With GGA-PBEsol, we obtain for Sb4SeSTe4 in Pm (remark: doubtful: it includes the strain energy of another functional's geometry) an E_mix (ref. Sb2SeTe2 and Sb2STe2, both P21/m) of -0.020 meV atom⁻¹.